TaW3Se6Te2 [P-6m2], W-site Nb (next to 3 Se and 3 Te), 1 out of 9 by r2SCAN+rVV10 -> density of states within about 0.4 eV of the Fermi level 0.334 states/eV per atom
Ir3Ni [Pmmm] by HSEsol -> density of states within about 0.4 eV of the Fermi level 0.807 states/eV per atom
YIr6Ge3Si [P-6m2], neutral Si-on-Ge antisite defect, 33 atoms per supercell by LAK -> density of states within about 0.4 eV of the Fermi level 0.316 states/eV per atom
Ti5Ge3 [Fmmm], neutral H at an interstitial site, 32 atoms per supercell by MS-PBEl -> density of states within about 0.4 eV of the Fermi level 0.947 states/eV per atom